Formula; Case; Method; Remark; Lowest segregation energy, referenced to a substitutional site in bulk Ru (negative values favour segregation) [eV]
Zr segregated to the coincidence interface between Ru(0001) and Si-terminated 3C-SiC(111); one solute atom per 0.76 nm², matched at 4:3 surface cells, rotated by 30°, SiC strained by 1.4% and 1.4%; RPBE; "not checked against measurements; an idealized interface, with no sites tried inside the SiC"; -1.52
Cl segregating to the (21-31) twin boundary of hexagonal close-packed Ru; one solute atom per 0.93 nm²; RPBE; the same calculation in r2SCAN missed its lab check; -2.21